Simulation summary

compound, symmetry, system, theory, remark, result
chalcopyrite Ga0.5Al0.5P, -, "Si replacing Al, site fraction 1/8", DFT (PBEsol), doubtful, net magnetic moment of the simulation cell (spin only) 0.168 Bohr magnetons; largest on-site spin moment 0.012 Bohr magnetons
MgTe, #216, "Sb replacing Mg, 12.5% Sb-doped", r2SCAN meta-GGA, -, net magnetic moment of the simulation cell (spin only) 1 Bohr magnetons; largest on-site spin moment 0.293 Bohr magnetons
ordered Ga0.5Al1.5O3, #146, "Sn replacing Al (site 2 of 3), 16.7% Sn-doped", r2SCAN+D3(BJ), doubtful, net magnetic moment of the simulation cell (spin only) 0.440 Bohr magnetons; largest on-site spin moment 0.163 Bohr magnetons
NiAsSe, #198, "neutral antisite Ni on the As sublattice, 24-site supercell", r2SCAN meta-GGA, doubtful, net magnetic moment of the simulation cell (spin only) 2.227 Bohr magnetons; largest on-site spin moment 0.971 Bohr magnetons
ordered GaSe0.5S0.5, #187, "P replacing S, 12.5% P-doped", r2SCAN+D3(BJ), "doubtful: the moment doesn't fit the electron count, so bands are partly filled on this k-mesh", net magnetic moment of the simulation cell (spin only) 0.553 Bohr magnetons; largest on-site spin moment 0.084 Bohr magnetons
BeZnO2, #122, "neutral Zn vacancy, 32-site supercell", DFT (PBE), -, net magnetic moment of the simulation cell (spin only) 2 Bohr magnetons; largest on-site spin moment 0.356 Bohr magnetons
CdZn5O6, #156, "neutral Zn vacancy (site 3 of 5), 48-site supercell", vdW-DF-C09, "doubtful: the moment doesn't fit the electron count, so bands are partly filled on this k-mesh", net magnetic moment of the simulation cell (spin only) 1.729 Bohr magnetons; largest on-site spin moment 0.342 Bohr magnetons
ordered GaSe0.25S0.75, #156, "Ge replacing Ga (site 2 of 4), site fraction 1/16", DFT-LDA, "doubtful: the moment doesn't fit the electron count, so bands are partly filled on this k-mesh", net magnetic moment of the simulation cell (spin only) 0.555 Bohr magnetons; largest on-site spin moment 0.097 Bohr magnetons
ordered Mg0.5Zn0.5Se, #156, "neutral Zn vacancy, biaxial ε∥ = -0.8% on (0001), 36 atoms/cell", LAK, -, net magnetic moment of the simulation cell (spin only) 1.981 Bohr magnetons; largest on-site spin moment 0.272 Bohr magnetons
Cd3SeTe2, #8, "Bi replacing Se, site fraction 1/5", HSE06 hybrid DFT, doubtful, net magnetic moment of the simulation cell (spin only) 1 Bohr magnetons
ordered HfS1.5Se0.5, #156, "neutral Se vacancy, 24-site supercell", DFT (PBE), "doubtful: the moment doesn't fit the electron count, so bands are partly filled on this k-mesh", net magnetic moment of the simulation cell (spin only) 1.147 Bohr magnetons; largest on-site spin moment 0.351 Bohr magnetons
AlTaO4, #12, "N replacing O (site 1 of 4), site fraction 1/24", DFT-LDA, -, net magnetic moment of the simulation cell (spin only) 1 Bohr magnetons; largest on-site spin moment 0.675 Bohr magnetons
LiNbO3-type ZnTiO3, -, "Ga replacing Zn, site fraction 1/8", DFT (PBEsol), doubtful, net magnetic moment of the simulation cell (spin only) 0.001 Bohr magnetons; largest on-site spin moment 0.000 Bohr magnetons
ordered Sc0.4In0.4Ga0.2N, #160, "neutral N interstitial, 30-site supercell", DFT (PBE), -, net magnetic moment of the simulation cell (spin only) 1 Bohr magnetons; largest on-site spin moment 0.308 Bohr magnetons
perovskite KTaO3, -, "neutral O vacancy, 35-site supercell", DFT (PBEsol), "doubtful: the moment doesn't fit the electron count, so bands are partly filled on this k-mesh", net magnetic moment of the simulation cell (spin only) 1.303 Bohr magnetons; largest on-site spin moment 0.134 Bohr magnetons
GeSb2S4, #160, "Ti replacing Sb (site 1 of 2), site fraction 1/8", rev-vdW-DF2, doubtful, net magnetic moment of the simulation cell (spin only) 0.332 Bohr magnetons; largest on-site spin moment 0.185 Bohr magnetons